Simulation summary

With PET-OMAD-S (machine-learned potential), we obtain for the neutral N_i defect in rhombohedral Cu5Ge in R32, no. 155 (24-atom simulation cell, Cu-rich chemical potentials) an E_f of 1.92 eV. With DFT-HSE06, we obtain for Te substituting for S (site 2 of 2) in Cd2Zn2S3Se in Fmm2 (1 in 12) a calculated largest energy gap near the Fermi level of 1.920 eV and a calculated energy gap between occupied and unoccupied states of 1.920 eV. Calculations on a (110)-oriented surface of tetragonal Zr2MoAu in P4/mmm, no. 123 (9.6 Å thick) with r2SCAN+SOC (remark: doubtful: it includes the strain energy of another functional's geometry) yield a surface energy γ of 1.86 J m-2. With PET-OMat-S (machine-learned potential), we obtain for a nanosheet of monoclinic TiMnSe4 in C2/m, no. 12 (number of layers: 1) (remark: doubtful: it includes the strain energy of another functional's geometry) a heat of formation of -0.78 eV/atom. With HSE12s, we obtain for a (110)-oriented surface of tetragonal YZrCo2 in P4/mmm, no. 123 (9.0 Å thick) a calculated band gap of 0.00 eV. With DFT-HSE06, we obtain for Ag substituting for Ca in CaFeO2Cl in C2/m (1 in 6) (remark: not the ground state; doubtful) a calculated largest energy gap near the Fermi level of 1.410 eV. With GW (G₀W₀@HSE06), we obtain for AgZnCdAlS4 in I-4 a calculated band gap of 3.18 eV. With DFT-HSE06, we obtain for a (001)-oriented surface of orthorhombic BaSO4 (barium sulphate) in Pnma, no. 62 (7.1 Å thick) a calculated band gap of 6.78 eV. With r2SCAN+SOC, we obtain for a neutral Ti-on-Zn antisite in Ti6ZnAs2 in P31m (54-atom cell, from the pure elements) (remark: doubtful: it includes the strain energy of another functional's geometry) an E_f of 1.23 eV. With DFT-HSE06, we obtain for zinc-blende gallium monoarsenide in F-43m, no. 216 a calculated largest energy gap near the Fermi level of 1.532 eV and a calculated energy gap between occupied and unoccupied states of 1.532 eV. In experiments on it, the band gap is 1.4 eV (300 K). With DFT-r2SCAN, we obtain for YIn2Sc3Pd6 in Immm a ΘD (elastic) of 260.2 K. With r2SCANh, we obtain for the Ge_C defect (site 3 of 3) in monoclinic KHgC3N3S3 in P21/m, no. 11 (1 out of 12) a calculated largest energy gap near the Fermi level of 2.312 eV and a calculated energy gap between occupied and unoccupied states of 2.312 eV.